Simulation summary

* amorphous InGaZnO4 (cooled at 3 K/ps), nearest metal to an H on metal at interstitial H (charge -1): r2SCAN ΔSCF (remark: not checked against measurements; a learned potential made the glass; some sites include a lasting rearrangement of the glass; most sites probably have a lower form) intersite spread in the chemical shift of the Ga 2p photoelectron binding energy (1σ, restricted to the 6 sites where that atom is Ga) 0.13 eV